Calculated properties

compound; space group; case; functional; result; observed
LaY3In4(AsO4)8; I-42m; -; B3LYP; calculated bandgap energy 4.35 eV; -
A15 Nb3Bi; -; (100) facet; DFT-r2SCAN; WF 3.76 eV; -
iron monoboride (FeB); Cmcm; -; DFT-r2SCAN; magnetization M 0.96 Bohr magnetons per atom; FeB (Pnma): saturation moment per atom 0.56 μB (extrapolated to 0 K)
Nb2P4O15; P21; (10-2) surface; DFT-r2SCAN; surface energy 0.71 J m⁻²; -